Crystal  Space group  System  Theory  Remark  Result
Hf3Sn2B3  P-6m2, hexagonal  -  r2SCAN meta-GGA  -  G 112 GPa; Young's modulus of elasticity 270 GPa
Tm6Ni13Zn3  R-3m  -  r2SCAN meta-GGA  -  volume per atom 15.7 A^3/atom
Ti2GeO6  Pnnm  -  r2SCAN meta-GGA  -  electron polaron level below the CBM 0.74 eV; self-trapping energy EST for electrons 0.12 eV
TiTaPd6  P63/mmc  (10-10) surface  r2SCAN meta-GGA  -  γ_surf 1.86 J/m2
BaMg2Pd  Cmcm, orthorhombic  -  r2SCAN meta-GGA  -  ρ_calc 4.43 g cm⁻³; E_compound − E_competing phases -24 meV/atom; cohesion energy 2.82 eV atom⁻¹; density of states at the Fermi level 0.60 per eV per atom
Zr21Si6C6N22  P-3m1  -  r2SCAN meta-GGA  -  volume per atom 11.7 A^3/atom
defect chalcopyrite HgIn2Te4  -  -  r2SCAN+rVV10  -  E_f -0.38 eV atom⁻¹
CoSi3P3  Cm, monoclinic  (1 0 0) slab, NM calculation  r2SCAN meta-GGA  may be polar  γ_surf 1.40 J/m2
TiCoRu2B  P4/mbm, tetragonal  -  r2SCAN meta-GGA  -  volume per atom 11.9 A^3/atom
Cu3Ga3Si5P8S4  I-4, tetragonal  -  HSE06 hybrid DFT  -  computed bandgap energy 1.96 eV
LiAl7O2N6  P-3m1, trigonal  -  HSE06 hybrid DFT  -  computed bandgap energy 2.82 eV
TiSi2O6  C2/m  (111) surface  r2SCAN meta-GGA  -  γ_surf 1.18 J/m2
Zn30SiTe29  P1  -  r2SCAN meta-GGA  -  E_f -0.51 eV atom⁻¹
Ag3MgAlSiO6  P-6c2, hexagonal  -  r2SCAN meta-GGA  -  volume per atom 11.1 A^3/atom
Ba10V6O25  P-6  -  HSE06 hybrid DFT  -  E_f -2.96 eV atom⁻¹
Be2PN3  Cc, monoclinic  -  r2SCAN meta-GGA  -  volume per atom 7.8 A^3/atom
K8Tl3MgTaO3F12  I4mm, tetragonal  -  r2SCAN meta-GGA  -  volume per atom 17.9 A^3/atom
Na2BiCu4O8  P2/c, monoclinic  -  r2SCAN meta-GGA  -  E_f -1.01 eV atom⁻¹
Sc8Co2Ru  C2/m, monoclinic  -  r2SCAN+rVV10  -  E_f -0.20 eV atom⁻¹
LiSc2C  P3m1  -  r2SCAN meta-GGA  the magnetic order is undecided  maximum atomic magnetic moment μ_max 0.50 μ_B; magnetisation μ0M 0.13 T; abs(P(EF)) 16 %
Ba3Cu2Se2F4  I4/mmm, tetragonal  (1 0 5) slab  r2SCAN meta-GGA  -  γ_surf 0.41 J/m2
TlNbB2O6  Pna21, orthorhombic  -  HSE06 hybrid DFT  -  computed minimum direct band gap 4.88 eV; computed band-gap energy (incl. SOC) 4.69 eV
Sr3NiCu2  Cmcm, orthorhombic  -  r2SCAN meta-GGA  -  magnetic moment 0.00 μ_B/atom
LiAlC  Fddd, orthorhombic  -  r2SCAN meta-GGA  -  magnetic moment 0.00 μ_B/atom